Relaxed structures from a DFT study of interstitial H near the interface of Si3N4 on GaN(1-100)

They can include metastable forms and reference structures, such as a clean host or a free molecule. Learned potentials proposed many of the starting structures, and made any amorphous part.

A periodic cell (Ga80H19N150Si50, charge -1), relaxed in r2SCAN:
299
Lattice="12.7344 0 0 0 10.3688 0 -0.7444 -0.0573 24.4299" pbc="T T T"
Ga 4.685 2.424 0.456
Ga 10.947 2.454 0.543
Ga 7.786 2.601 0.466
N 4.564 4.466 0.515
N 1.42 9.603 0.613
Ga 1.466 2.529 0.667
N 1.279 4.575 0.683
N 7.689 4.613 0.709
N 10.843 9.697 0.691
N 10.832 4.468 0.761
Ga 1.278 7.684 0.925
Ga 4.556 7.742 0.942
Ga 10.835 7.731 0.935
N 4.746 9.684 0.856
Ga 7.716 7.721 0.964
N 7.774 9.661 0.978
N 9.342 1.957 1.548
Ga 12.54 10.345 1.527
N 3.098 1.902 1.581
N 12.546 1.929 1.565
N 6.254 2 1.584
Ga 2.95 5.116 1.559
Ga 3.035 10.325 1.638
Ga 9.358 0.019 1.744
Ga 6.094 5.126 1.716
Ga 12.457 5.145 1.728
Ga 6.225 0.066 1.798
Ga 9.278 5.143 1.754
N 2.915 7.077 1.757
N 6.115 7.065 1.831
N 12.408 7.107 1.846
N 9.283 7.083 1.879
N 2.972 4.444 3.348
Ga 3.027 2.533 3.433
N 12.514 9.734 3.416
Ga 6.168 2.592 3.472
Ga 9.341 2.568 3.456
Ga 12.539 2.564 3.456
N 6.095 4.525 3.538
N 12.525 4.51 3.543
N 2.978 9.697 3.47
N 9.306 4.504 3.558
Ga 2.939 7.73 3.586
Ga 6.154 7.767 3.612
Ga 12.457 7.777 3.616
N 6.184 9.728 3.582
N 9.358 9.72 3.557
Ga 9.312 7.753 3.655
Ga 10.963 -0.01 4.428
N 1.403 1.912 4.374
N 4.593 1.911 4.414
N 7.762 1.942 4.417
N 10.939 1.936 4.4
Ga 1.374 10.336 4.382
Ga 4.558 10.335 4.443
Ga 7.767 -0.004 4.476
Ga 10.93 5.141 4.469
Ga 1.482 5.171 4.477
Ga 4.425 5.186 4.496
Ga 7.697 5.152 4.469
N 7.721 7.104 4.531
N 10.895 7.098 4.537
N 1.309 7.155 4.463
N 4.572 7.166 4.473
H 2.949 5.765 5.321
Ga 1.373 2.526 6.248
N 1.372 9.701 6.236
Ga 4.588 2.541 6.272
Ga 7.752 2.567 6.277
Ga 10.935 2.554 6.267
N 1.301 4.437 6.312
N 4.627 4.454 6.325
N 7.737 4.511 6.301
N 10.896 4.5 6.307
Ga 1.369 7.738 6.3
Ga 4.537 7.748 6.314
Ga 7.72 7.742 6.344
Ga 10.909 7.732 6.347
N 4.551 9.707 6.277
N 7.758 9.697 6.287
N 10.95 9.691 6.265
Ga 2.963 5.169 7.091
N -0.215 1.891 7.205
N 2.976 1.914 7.189
N 6.176 1.916 7.226
N 9.346 1.917 7.204
Ga 6.155 5.143 7.239
Ga 9.312 5.141 7.231
Ga 12.5 5.117 7.215
N 12.509 7.081 7.226
Ga -0.198 10.318 7.195
Ga 2.952 10.335 7.182
Ga 6.155 10.342 7.171
Ga 9.356 10.333 7.176
N 2.951 7.141 7.256
N 6.128 7.105 7.251
N 9.307 7.093 7.255
Ga 2.984 2.601 9.015
N 2.985 4.544 9.023
Ga -0.238 7.717 9.044
N -0.181 9.673 9.037
N 2.961 9.717 9.026
N 6.154 9.717 8.987
N 9.346 9.678 8.991
Ga -0.193 2.533 9.051
Ga 9.346 2.55 9.054
Ga 6.167 2.591 9.068
N -0.222 4.482 9.059
N 6.158 4.532 9.085
N 9.293 4.498 9.076
Ga 9.286 7.724 9.08
Ga 2.954 7.761 9.058
Ga 6.131 7.763 9.075
Ga 4.567 0.038 9.871
Ga 7.757 -0.02 9.876
Ga 1.39 5.129 9.944
N 10.89 7.046 9.947
Ga 10.938 10.287 9.913
N 1.422 1.913 9.991
N 7.764 1.942 10.008
N 10.947 1.871 9.979
N 4.553 1.996 10.008
Ga 10.908 5.093 9.96
Ga 4.565 5.172 9.996
N 1.351 7.09 9.956
N 4.537 7.126 9.992
N 7.696 7.106 10.047
Ga 1.399 10.328 9.993
Ga 7.712 5.155 10.053
N 7.761 9.687 11.648
N 4.618 9.783 11.647
Ga 1.297 7.736 11.75
N 10.949 9.587 11.699
Ga 1.461 2.53 11.829
Ga 10.976 2.459 11.828
N 10.899 4.401 11.766
N 1.41 4.473 11.783
Ga 10.834 7.646 11.763
Ga 4.492 7.823 11.78
Ga 7.8 2.599 11.862
Ga 4.567 2.679 11.863
N 4.609 4.625 11.881
N 7.663 4.551 11.919
Ga 7.651 7.763 11.896
N 1.433 9.695 11.861
Ga 6.227 0.055 12.545
N -0.301 6.963 12.638
Ga 9.362 10.149 12.626
N 6.173 1.976 12.652
Ga -0.23 4.963 12.705
N 2.857 7.109 12.71
Ga 3.139 -0.029 12.765
N 9.384 1.738 12.799
N -0.092 1.855 12.753
Ga 9.335 4.964 12.796
Ga 2.945 5.172 12.76
N 9.272 6.948 12.775
Ga -0.226 10.25 12.753
N 6.003 7.377 12.943
N 3.037 1.934 12.979
Ga 6.12 5.303 13.039
H 6.161 2.155 13.658
H 11.972 9.902 14.145
Si 2.673 7.992 14.23
N 3.842 9.179 14.153
N 8.971 9.211 14.221
Si -0.294 7.423 14.302
N 9.301 3.889 14.38
N -0.308 4.047 14.351
N 3.166 4.356 14.418
Si 9.283 7.552 14.448
Si 5.455 8.565 14.359
N 6.372 9.982 14.375
Si 9.584 2.199 14.514
Si -0.102 2.386 14.458
Si 2.915 2.668 14.645
N 1.058 8.456 14.618
N 6.023 5.005 14.994
N 10.887 7.519 14.97
N 11.171 1.785 15.133
Si 7.876 10.053 15.19
N 1.405 2.151 15.396
N 0.293 6.289 15.423
Si 4.478 4.43 15.523
N 8.429 6.333 15.501
H 11.176 0.864 15.556
N 8.582 1.242 15.634
N 2.88 7.154 15.69
N 4.277 2.657 15.804
N 5.576 7.583 15.757
Si 9.183 4.692 15.861
Si -0.355 4.827 15.85
Si 6.766 6.317 16.035
H 10.942 7.302 15.959
Si 1.278 7.448 16.094
H 7.329 3.527 16.459
N 10.782 4.858 16.517
N 7.685 9.059 16.553
Si 4.196 7.121 16.693
H 6.709 8.817 16.696
N 2.232 0.113 16.894
N 8.253 3.573 16.891
N 4.264 5.377 16.987
Si 1.621 1.761 17.139
H 1.592 4.869 17.112
N 0.651 4.507 17.234
Si 8.652 1.896 17.303
Si 4.428 2.244 17.468
N 0.798 8.024 17.57
H 9.907 9.776 17.573
Si 1.042 9.725 17.85
N 6.614 6.263 17.898
N 12.048 9.954 17.938
N 4.79 0.601 18.023
Si 8.535 9.475 17.951
N 2.854 2.522 18.14
Si 10.865 5.352 18.125
N 3.846 8.103 18.081
Si 3.434 9.847 18.1
N 5.627 3.294 18.233
N 7.745 0.677 18.313
N 0.239 2.008 18.271
N 10.105 2.126 18.279
Si 5.374 5.095 18.251
N 10.905 7.046 18.3
Si 12.085 8.218 18.469
Si 11.504 1.054 18.709
Si 0.376 3.71 18.727
H 2.327 6.21 18.861
Si 6.213 0.28 19.03
N 9.336 5.142 18.977
N 8.465 8.085 18.964
N 11.582 4.235 19.241
N 2.091 9.853 19.237
Si 6.863 7.513 19.277
Si 9.968 3.53 19.416
Si 9.541 6.85 19.393
Si 3.419 7.005 19.416
N 6.045 9.01 19.409
N 4.757 5.853 19.706
Si 5.806 2.777 19.904
Si 2.766 2.891 19.864
N 1.578 4.177 19.912
H 7.522 4.357 19.89
N -0.144 8.366 20.077
H 5.34 8.937 20.139
N 11.04 0.45 20.358
N 6.019 1.179 20.508
N 4.323 3.27 20.499
Si 1.486 8.935 20.521
N 6.972 3.842 20.581
N 2.827 7.84 20.816
N 9.457 2.838 20.934
N 2.122 1.821 21.01
H 12.067 3.377 20.969
N 9.982 6.896 21.01
N 6.885 7.221 21
Si 4.776 4.803 21.115
H 10.684 6.181 21.223
Si 11.871 9.503 21.169
H 7.018 6.263 21.289
H 2.79 1.169 21.402
N -0.632 2.529 21.521
Si 1.744 4.987 21.467
Si 10.622 1.709 21.553
N 0.693 9.786 21.805
Si 8.029 3.239 21.884
N 3.346 5.204 21.881
Si 0.951 2.326 22.15
Si 5.888 1.013 22.3
N 1.155 6.4 22.353
Si 9.782 7.832 22.391
Si 6.938 8.268 22.442
H 11.545 3.905 22.476
Si 2.616 7.461 22.511
N 10.981 9.06 22.537
N 8.514 9.04 22.635
N 1.195 3.926 22.654
N 5.583 4.856 22.68
N 5.738 9.586 22.661
N 11.436 4.854 22.847
N 7.12 2.107 22.907
N 8.445 4.609 22.862
N 2.683 9.19 23.108
N 10.144 1.327 23.193
N 4.43 1.256 23.301
Si 0.314 5.205 23.429
Si 4.075 5.293 23.433
Si 9.835 10.028 23.389
Si 1.206 10.083 23.387
Si 6.99 5.337 23.533
Si 4.185 9.922 23.536
N 1 1.391 23.558
Si 9.948 5.162 23.591
N 6.897 7.035 23.646
N 9.888 6.826 23.735
N 3.744 6.928 23.679
H 0.012 6.796 24.1
H 6.979 9.866 24.424

A periodic cell (Ga80H19N150Si50, charge +1), relaxed in r2SCAN:
299
Lattice="12.7344 0 0 0 10.3688 0 -0.7444 -0.0573 24.4299" pbc="T T T"
Ga 4.676 2.417 0.441
Ga 7.776 2.587 0.443
Ga 10.927 2.432 0.505
N 4.549 4.461 0.529
Ga 1.456 2.522 0.648
N 1.418 9.601 0.615
N 10.805 4.448 0.732
N 1.282 4.568 0.689
N 7.679 4.601 0.701
N 10.833 9.684 0.687
Ga 1.268 7.681 0.9
Ga 4.546 7.747 0.926
Ga 10.824 7.722 0.922
N 4.729 9.686 0.857
Ga 7.705 7.71 0.96
N 7.76 9.648 0.981
N 9.33 1.944 1.538
N 12.529 1.909 1.538
Ga 12.53 10.326 1.5
N 3.086 1.926 1.596
N 6.243 1.991 1.581
Ga 2.947 5.129 1.553
Ga 12.412 5.137 1.648
Ga 3.023 10.335 1.626
Ga 9.348 0.008 1.73
Ga 6.092 5.122 1.684
Ga 9.266 5.13 1.731
Ga 6.213 0.055 1.791
N 2.905 7.077 1.752
N 6.093 7.058 1.841
N 12.405 7.092 1.841
N 9.274 7.069 1.877
Ga 12.497 2.522 3.404
Ga 3.01 2.553 3.433
Ga 9.327 2.551 3.432
N 2.955 4.512 3.438
N 12.512 9.707 3.413
Ga 6.172 2.575 3.45
N 6.108 4.514 3.522
N 9.289 4.49 3.544
N 12.441 4.475 3.458
N 2.978 9.693 3.469
Ga 2.934 7.736 3.557
Ga 9.305 7.75 3.641
Ga 6.126 7.756 3.613
Ga 12.46 7.757 3.606
N 6.159 9.717 3.59
N 9.347 9.71 3.551
N 1.381 1.897 4.333
Ga 1.308 5.151 4.265
Ga 4.546 -0.006 4.432
N 4.578 1.948 4.417
N 7.75 1.934 4.41
N 10.924 1.92 4.388
Ga 10.891 5.135 4.446
Ga 4.518 5.174 4.423
Ga 1.367 10.318 4.356
Ga 10.954 10.34 4.417
Ga 7.709 5.159 4.451
N 1.346 7.088 4.476
N 4.516 7.119 4.503
N 7.705 7.107 4.531
N 10.895 7.088 4.532
Ga 7.758 10.355 4.467
N 1.214 4.406 6.089
Ga 1.329 2.442 6.194
Ga 10.922 2.545 6.25
N 1.379 9.692 6.225
Ga 4.563 2.567 6.267
Ga 7.75 2.562 6.263
H 2.205 4.549 6.262
N 4.563 4.54 6.292
N 7.745 4.512 6.284
N 10.923 4.498 6.289
Ga 1.364 7.731 6.295
Ga 10.908 7.733 6.338
Ga 4.576 7.807 6.301
Ga 7.733 7.759 6.34
N 4.548 9.742 6.271
N 7.752 9.71 6.286
N 10.949 9.686 6.259
Ga 2.947 -0.013 7.179
Ga 6.158 0.005 7.171
N 9.34 1.922 7.194
N 12.511 1.89 7.192
N 2.946 1.958 7.176
N 6.15 1.96 7.214
Ga 9.331 5.142 7.225
Ga 12.499 5.145 7.212
Ga 6.217 5.173 7.233
N -0.211 7.086 7.221
N 6.132 7.123 7.249
N 9.313 7.093 7.248
Ga -0.205 10.307 7.192
Ga 9.356 10.337 7.174
N 2.982 7.171 7.254
Ga 3.361 5.357 7.5
Ga -0.19 2.531 9.049
Ga 2.984 2.576 9.039
N -0.185 4.487 9.027
N -0.176 9.68 9.029
N 6.156 9.736 8.977
N 9.35 9.682 8.983
N 2.964 9.751 9.02
Ga 6.173 2.602 9.076
Ga 9.351 2.552 9.051
N 3.019 4.537 9.133
N 9.308 4.501 9.06
N 6.158 4.551 9.07
Ga -0.237 7.729 9.052
Ga 9.294 7.729 9.081
Ga 2.956 7.82 9.102
Ga 6.147 7.785 9.086
Ga 7.765 -0.012 9.88
Ga 4.582 0.053 9.883
N 10.9 7.045 9.937
Ga 10.938 10.291 9.915
N 1.421 1.924 9.993
N 10.954 1.877 9.968
N 4.561 2.009 10.012
N 7.767 1.951 10
Ga 10.921 5.094 9.954
Ga 1.376 5.151 9.99
N 1.361 7.105 9.952
N 4.544 7.139 9.993
N 7.704 7.112 10.041
Ga 1.392 10.34 10.007
Ga 4.64 5.191 10.109
Ga 7.737 5.163 10.057
N 7.763 9.688 11.642
N 4.621 9.79 11.647
N 10.952 9.586 11.69
Ga 1.463 2.531 11.847
Ga 10.981 2.457 11.831
N 10.912 4.399 11.75
N 1.414 4.476 11.795
Ga 10.836 7.645 11.765
Ga 1.296 7.744 11.767
Ga 4.498 7.837 11.806
Ga 7.81 2.601 11.87
Ga 4.572 2.673 11.893
N 4.627 4.62 11.93
N 7.67 4.553 11.909
Ga 7.661 7.767 11.907
N 1.436 9.7 11.858
Ga 6.235 0.054 12.555
N -0.3 6.963 12.632
Ga 9.366 10.147 12.628
N 6.184 1.974 12.655
Ga -0.232 4.965 12.72
N 2.861 7.11 12.706
Ga 3.143 -0.026 12.776
N 9.391 1.736 12.79
N -0.091 1.85 12.751
Ga 9.345 4.962 12.795
Ga 2.943 5.179 12.789
N 9.279 6.944 12.769
Ga -0.228 10.248 12.761
N 6.013 7.375 12.943
N 3.038 1.935 12.979
Ga 6.144 5.309 13.076
H 6.176 2.15 13.663
N 3.848 9.175 14.145
H 11.959 9.89 14.142
Si 2.674 7.992 14.236
N 8.963 9.202 14.209
N -0.311 4.039 14.35
Si -0.294 7.423 14.302
N 9.303 3.885 14.371
N 3.164 4.352 14.429
Si 5.46 8.566 14.374
N 6.373 9.983 14.379
Si 9.586 2.194 14.515
Si -0.101 2.38 14.464
Si 9.284 7.547 14.452
N 1.06 8.455 14.611
Si 2.914 2.665 14.658
N 6.029 5 15.007
N 10.888 7.52 14.968
N 11.171 1.776 15.128
Si 7.88 10.048 15.192
N 1.404 2.143 15.394
N 0.298 6.282 15.408
Si 4.481 4.423 15.532
N 8.43 6.328 15.494
H 11.174 0.864 15.571
N 8.584 1.236 15.628
N 2.881 7.15 15.688
N 4.28 2.65 15.802
N 5.576 7.577 15.759
Si 9.183 4.686 15.858
Si -0.356 4.824 15.85
Si 6.772 6.318 16.048
H 10.944 7.297 15.956
Si 1.278 7.438 16.094
H 7.327 3.52 16.444
N 10.782 4.852 16.512
N 7.691 9.047 16.549
Si 4.195 7.114 16.696
H 6.711 8.828 16.703
N 2.23 0.103 16.889
N 8.25 3.566 16.879
N 4.263 5.371 16.99
Si 1.618 1.749 17.14
H 1.593 4.863 17.113
N 0.649 4.505 17.232
Si 8.647 1.889 17.3
Si 4.427 2.233 17.468
N 0.792 8.014 17.565
H 9.908 9.769 17.574
Si 1.038 9.715 17.844
N 6.615 6.256 17.9
N 12.044 9.946 17.932
N 4.786 0.592 18.024
Si 8.536 9.469 17.952
N 2.851 2.514 18.135
Si 10.862 5.344 18.122
N 3.843 8.095 18.081
Si 3.43 9.838 18.098
N 5.623 3.285 18.232
N 7.74 0.668 18.308
N 0.233 2.002 18.264
N 10.1 2.119 18.273
Si 5.373 5.087 18.251
N 10.898 7.039 18.293
Si 12.077 8.211 18.463
Si 11.498 1.046 18.699
Si 0.369 3.702 18.721
H 2.323 6.197 18.86
Si 6.21 0.271 19.028
N 9.33 5.133 18.97
N 8.46 8.081 18.967
N 11.577 4.226 19.24
N 2.084 9.844 19.232
Si 6.859 7.508 19.279
Si 9.961 3.523 19.408
Si 9.535 6.841 19.385
Si 3.415 6.995 19.411
N 6.04 9.001 19.412
N 4.755 5.846 19.705
Si 5.795 2.768 19.901
Si 2.76 2.879 19.856
N 1.57 4.164 19.91
H 7.507 4.352 19.887
N -0.152 8.357 20.073
H 5.315 8.925 20.122
N 11.037 0.447 20.353
N 6.015 1.173 20.508
N 4.312 3.261 20.501
Si 1.478 8.923 20.511
N 6.955 3.84 20.581
N 2.819 7.832 20.812
N 9.448 2.831 20.929
N 2.107 1.805 20.993
H 12.066 3.349 20.953
N 9.978 6.884 21.004
N 6.881 7.209 21.003
Si 4.773 4.794 21.109
H 10.698 6.184 21.205
Si 11.865 9.498 21.161
H 7.044 6.254 21.285
H 2.752 1.115 21.353
Si 10.613 1.701 21.545
N -0.642 2.524 21.542
Si 1.742 4.974 21.455
N 0.688 9.777 21.8
Si 8.019 3.231 21.87
N 3.341 5.21 21.873
Si 0.951 2.311 22.142
Si 5.882 1.006 22.292
N 1.146 6.385 22.347
Si 9.778 7.823 22.38
Si 6.927 8.258 22.436
H 11.55 3.885 22.47
Si 2.611 7.444 22.498
N 10.975 9.053 22.532
N 8.505 9.026 22.637
N 1.206 3.91 22.654
N 5.568 4.836 22.688
N 5.731 9.58 22.666
N 8.431 4.605 22.847
N 7.113 2.1 22.904
N 11.438 4.833 22.855
N 2.678 9.175 23.11
N 10.13 1.315 23.188
N 4.424 1.251 23.303
Si 0.318 5.188 23.411
Si 4.061 5.284 23.426
Si 9.822 10.015 23.376
Si 1.205 10.071 23.376
Si 6.978 5.329 23.521
Si 4.176 9.917 23.526
N 1.013 1.38 23.557
Si 9.935 5.153 23.562
N 6.88 7.026 23.648
N 9.883 6.815 23.728
N 3.729 6.914 23.683
H 0.011 6.808 24.078
H 6.957 9.848 24.425

A periodic cell (Ga80H19N150Si50, charge +1), relaxed in HSE06:
299
Lattice="12.7344 0 0 0 10.3688 0 -0.7444 -0.0573 24.4299" pbc="T T T"
Ga 4.689 2.42 0.439
Ga 7.785 2.593 0.441
Ga 10.935 2.438 0.511
N 4.561 4.466 0.526
Ga 1.467 2.528 0.646
N 1.428 9.607 0.616
N 10.826 4.455 0.749
N 1.295 4.574 0.694
N 7.692 4.607 0.699
N 10.84 9.688 0.682
N 4.739 9.688 0.848
Ga 1.28 7.682 0.898
Ga 4.557 7.749 0.921
Ga 10.834 7.723 0.918
Ga 7.714 7.71 0.954
N 7.769 9.649 0.973
N 9.338 1.949 1.54
N 12.541 1.922 1.548
Ga 12.533 10.337 1.483
N 3.096 1.933 1.595
N 6.254 1.991 1.577
Ga 2.958 5.132 1.558
Ga 3.04 10.341 1.608
Ga 9.353 0.011 1.723
Ga 6.105 5.128 1.679
Ga 9.278 5.138 1.731
Ga 12.439 5.14 1.675
N 2.915 7.079 1.748
Ga 6.224 0.054 1.782
N 6.104 7.063 1.836
N 12.415 7.094 1.84
N 9.284 7.076 1.874
Ga 12.509 2.545 3.416
Ga 3.035 2.565 3.43
Ga 6.186 2.574 3.445
Ga 9.334 2.558 3.432
N 2.965 4.519 3.444
N 3.003 9.689 3.449
N 12.5 9.709 3.395
N 6.127 4.512 3.51
N 9.308 4.497 3.546
N 12.5 4.498 3.514
N 9.353 9.718 3.546
Ga 2.959 7.731 3.551
Ga 6.135 7.754 3.611
Ga 9.307 7.754 3.638
Ga 12.458 7.756 3.6
N 6.169 9.718 3.581
N 1.398 1.881 4.316
Ga 1.375 10.269 4.272
Ga 4.563 -0.011 4.43
N 4.588 1.941 4.411
N 7.761 1.937 4.41
N 10.939 1.935 4.391
Ga 1.372 5.195 4.351
Ga 4.54 5.158 4.428
Ga 10.952 10.354 4.412
Ga 7.763 -0.011 4.465
Ga 10.907 5.144 4.456
Ga 7.718 5.158 4.457
N 4.529 7.109 4.495
N 7.713 7.109 4.529
N 10.898 7.098 4.532
N 1.353 7.151 4.478
Ga 1.38 1.86 6.205
Ga 10.928 2.566 6.249
N 1.375 9.808 6.224
Ga 4.577 2.585 6.254
Ga 7.75 2.573 6.265
N 4.547 4.537 6.279
N 7.725 4.519 6.289
N 10.919 4.517 6.3
N 1.387 4.784 6.274
Ga 10.881 7.746 6.336
Ga 1.364 7.778 6.304
Ga 4.57 7.763 6.31
Ga 7.722 7.753 6.342
N 4.573 9.711 6.257
N 7.753 9.71 6.282
N 10.926 9.698 6.251
H 1.424 3.787 6.393
Ga 6.165 0 7.171
N 2.994 1.903 7.193
N 9.348 1.935 7.193
N 12.508 1.882 7.2
N 6.153 1.954 7.208
Ga 9.305 5.145 7.232
Ga 6.15 5.164 7.229
Ga 12.465 5.218 7.233
Ga 3.029 5.251 7.246
N 2.962 7.188 7.232
N 12.502 7.162 7.228
Ga 3.028 10.28 7.225
Ga 9.34 10.35 7.179
Ga 12.464 10.266 7.237
N 6.132 7.117 7.25
N 9.303 7.097 7.252
Ga 2.978 2.597 9.042
N -0.21 4.5 9.028
N 2.987 4.549 9.048
N 2.966 9.716 9.044
N 6.151 9.733 8.977
N 9.347 9.688 8.985
Ga -0.19 2.546 9.062
Ga 6.166 2.601 9.072
Ga 9.344 2.559 9.055
N 6.148 4.543 9.064
N 9.294 4.506 9.066
Ga -0.248 7.733 9.078
Ga 9.284 7.731 9.086
Ga 2.958 7.767 9.083
Ga 6.136 7.775 9.085
N -0.186 9.683 9.058
Ga 4.581 0.046 9.893
Ga 7.757 -0.013 9.882
N 10.888 7.05 9.949
Ga 10.923 10.299 9.934
N 1.418 1.922 9.99
N 7.762 1.95 9.997
N 10.951 1.886 9.97
N 4.551 2.004 10.005
Ga 1.379 5.141 9.974
Ga 10.904 5.097 9.966
Ga 4.587 5.18 10.033
N 1.352 7.098 9.956
N 4.54 7.132 9.993
N 7.695 7.113 10.043
Ga 1.397 10.336 10.015
Ga 7.711 5.161 10.055
N 7.76 9.688 11.643
N 10.946 9.588 11.701
N 4.62 9.785 11.653
Ga 1.461 2.529 11.85
Ga 10.975 2.462 11.839
N 10.903 4.402 11.759
N 1.407 4.472 11.786
Ga 10.829 7.645 11.778
Ga 1.296 7.739 11.771
Ga 4.491 7.828 11.801
Ga 7.801 2.599 11.868
Ga 4.566 2.676 11.884
N 4.611 4.621 11.888
N 7.66 4.551 11.909
Ga 7.655 7.766 11.909
N 1.434 9.698 11.862
Ga 6.231 0.049 12.558
N 6.175 1.971 12.65
N -0.301 6.963 12.638
Ga 9.358 10.148 12.633
Ga -0.234 4.965 12.719
N 2.858 7.103 12.706
N 9.383 1.739 12.79
N -0.095 1.853 12.754
Ga 9.332 4.961 12.8
Ga 2.946 5.17 12.772
N 9.271 6.942 12.772
Ga -0.228 10.249 12.763
Ga 3.142 10.338 12.78
N 6.006 7.373 12.94
N 3.034 1.932 12.981
Ga 6.124 5.305 13.055
H 6.167 2.149 13.654
N 3.848 9.163 14.14
Si 2.676 7.98 14.235
N 8.959 9.194 14.208
H 11.967 9.875 14.151
Si -0.296 7.421 14.307
N 9.301 3.882 14.374
N -0.308 4.046 14.353
N 3.173 4.348 14.416
Si 5.46 8.555 14.364
N 6.373 9.972 14.379
Si 9.583 2.193 14.515
Si -0.103 2.386 14.465
Si 9.277 7.54 14.453
N 1.062 8.448 14.614
Si 2.91 2.668 14.658
N 6.019 5 14.994
N 10.882 7.51 14.967
N 11.169 1.776 15.12
Si 7.881 10.041 15.193
N 1.401 2.148 15.397
N 0.29 6.288 15.425
Si 4.477 4.425 15.531
N 8.422 6.318 15.491
H 11.175 0.863 15.555
N 8.588 1.227 15.628
N 2.88 7.149 15.694
N 4.268 2.658 15.81
N 5.577 7.577 15.758
Si 9.179 4.681 15.861
Si -0.363 4.826 15.855
Si 6.76 6.308 16.038
H 10.94 7.275 15.95
Si 1.278 7.446 16.099
H 7.325 3.519 16.464
N 10.776 4.853 16.515
N 7.698 9.04 16.548
Si 4.198 7.117 16.697
H 6.724 8.79 16.683
N 2.221 0.111 16.904
N 8.253 3.555 16.881
N 4.266 5.375 16.988
Si 1.614 1.755 17.143
H 1.575 4.867 17.124
N 0.637 4.5 17.237
Si 8.649 1.88 17.297
Si 4.416 2.243 17.475
N 0.791 8.024 17.571
H 9.905 9.779 17.599
N 6.609 6.258 17.894
Si 1.032 9.723 17.861
N 12.038 9.946 17.944
N 4.775 0.605 18.034
Si 8.527 9.467 17.955
N 2.84 2.524 18.14
Si 10.864 5.338 18.126
N 3.841 8.101 18.081
Si 3.424 9.845 18.103
N 5.617 3.291 18.237
N 7.732 0.667 18.299
N 0.233 1.996 18.271
N 10.096 2.111 18.279
Si 5.373 5.091 18.251
N 10.903 7.032 18.308
Si 12.076 8.213 18.468
Si 11.496 1.047 18.707
Si 0.365 3.695 18.725
H 2.338 6.185 18.856
Si 6.204 0.277 19.023
N 9.333 5.128 18.972
N 8.456 8.073 18.963
N 11.571 4.213 19.242
N 2.086 9.846 19.241
Si 6.852 7.509 19.271
Si 9.958 3.516 19.407
Si 9.532 6.836 19.387
Si 3.42 6.998 19.408
N 6.037 9.007 19.4
N 4.769 5.857 19.707
Si 5.79 2.771 19.904
Si 2.754 2.887 19.858
N 1.563 4.169 19.917
H 7.504 4.35 19.891
N -0.152 8.366 20.077
H 5.337 8.933 20.131
N 11.046 0.46 20.362
N 6.015 1.177 20.507
N 4.308 3.27 20.5
Si 1.478 8.92 20.515
N 6.951 3.844 20.586
N 2.814 7.825 20.809
N 9.444 2.828 20.93
H 12.066 3.344 20.948
N 2.105 1.811 20.995
N 9.969 6.881 21.007
N 6.877 7.226 20.999
Si 4.78 4.801 21.107
H 10.683 6.178 21.213
Si 11.869 9.506 21.163
H 6.979 6.266 21.287
H 2.746 1.119 21.351
Si 1.75 4.973 21.462
Si 10.614 1.707 21.552
N -0.645 2.536 21.56
N 0.691 9.772 21.806
Si 8.018 3.232 21.872
N 3.35 5.224 21.873
Si 0.951 2.314 22.145
Si 5.886 1.01 22.292
N 1.158 6.377 22.361
Si 9.775 7.823 22.38
Si 6.933 8.264 22.434
H 11.565 3.899 22.468
Si 2.619 7.434 22.494
N 10.969 9.056 22.524
N 8.508 9.027 22.643
N 1.218 3.908 22.662
N 5.577 4.845 22.683
N 5.741 9.588 22.667
N 7.114 2.103 22.906
N 8.444 4.596 22.858
N 11.451 4.839 22.868
N 2.686 9.172 23.106
N 10.13 1.318 23.193
N 4.43 1.251 23.302
Si 0.33 5.184 23.42
Si 4.073 5.291 23.426
Si 9.823 10.016 23.373
Si 1.216 10.071 23.375
Si 6.991 5.331 23.518
Si 4.184 9.917 23.521
N 1.02 1.38 23.559
Si 9.948 5.154 23.573
N 6.889 7.027 23.642
N 9.884 6.816 23.727
N 3.741 6.919 23.679
H 0.009 6.825 24.071
H 6.963 9.843 24.417
